Calculated properties

## D03-ordered AlFe3
HSE results
remark: doubtful: the cells may be in different spin or electronic states, so their differences needn't come from the stated change
N(E) within ~0.4 eV of EF: 0.526 states/eV per atom
spin polarization around the Fermi energy: -55.91 %
maximum atom-resolved spin moment: 2.953 Bohr magnetons
lab value: ordered moment 2.16 μB (DO3, for Fe, 298 K, Fe_II site (8 Fe neighbours), spin moment, neutron diffraction)